Calculated properties

With r2SCAN+D4, we obtain for Al4GaN5 (Immm, orthorhombic) a lowest optical phonon at the zone centre (negative if imaginary) of 176.2 cm⁻¹, a mean electronic relative permittivity of 5.119 and a long-wavelength refractive index (mean over directions) of 2.263. With PET-MAD-S 1.6 (machine-learned potential), we obtain for BaCdGa3 (I-4m2, tetragonal) a shear modulus (Hill average) of 31.42 GPa, a Young's modulus (Hill average) of 76.79 GPa, an elastic constant C11 of 80.53 GPa, an elastic constant C12 of 23.77 GPa, an elastic constant C13 of 32.13 GPa and an elastic constant C33 of 77.63 GPa.